Calculated properties

Within r2SCAN+rVV10, CsS2 in I-42d is found to have an electron mass (in the ab plane) of 2.0 m_e and an electron mass (along c) of 2.2 m_e.

Within DFT-r2SCAN, Cu2ZrSn2S5 in C2/m is found to have an electron mass (along b) of 0.29 m_e, an electron mass (at 14° from the normal to the bc plane) of 0.55 m_e and an electron mass (at 14° from c) of 4.8 m_e.

Li2BiMnS4 in P2/m was studied in DFT-r2SCAN, where its volume equals 19 Å³/atom.

LaAuZn3 in I4mm was studied in DFT-r2SCAN, where its unscreened plasma energy of free electrons equals 5.13 eV, its least unscreened plasma energy over polarisations equals 4.51 eV, its lowest plasmon equals 11.68 eV, its plasmonic quality −ε1/ε2 at 633 nm equals 0.70, its sunlight absorbed by an opaque piece equals 32 % and its daylight through a 10 nm film equals 33 %.